Calculated properties

compound & space group & system & method & calculated bandgap of the photodiode absorber [eV] \\
\hline
Ag$_{2}$In$_{2}$TeS$_{3}$ & #5 & - & HSE06, with r²SCAN's spin-orbit correction & 1.29 \\
Ba$_{4}$Hf$_{3}$O$_{10}$ & #139 & wavelength: 355, thickness: 2000, diameter: 50, bias: 3, gap: HSE06, bands: hse06 & HSE06, with r²SCAN's spin-orbit correction & 5.15 \\
Na$_{2}$Zn$_{11}$Mo$_{12}$O$_{48}$ & #1 & - & HSE06, with r²SCAN's spin-orbit correction & 5.11 \\
Ba3B2N4 & P212121 & - & HSE06, with r²SCAN's spin-orbit correction & 3.56 \\